ωB97M-V//ωB97X-D3(BJ) predicts that the gas-phase dissociative electron attachment e⁻ + Mo(O)EtCl → Mo(O)Et + Cl⁻ (remark: not checked against measurements; a ground state's spin is unsure) has a thermochemical threshold at 0 K of 1.11 eV.